DFT-r2SCAN gives CsKMgSe2 in P-4m2 (at 1.5 GPa) a relative volume change of -5.010 %.

DFT-r2SCAN gives Fe₃SO₆ in R3, no. 146 (at 15 GPa) a relative volume change of -16.10 %.

DFT-r2SCAN gives La₂BeSb₂Te in P6̄m2, no. 187 (at 1.5 GPa) a relative volume change of -3.831 %.

PBE+D3(BJ) gives ordered GaSe₀.₅S₀.₅ in R3m, no. 160 (at 4.5 GPa) a relative volume change of -9.440 %.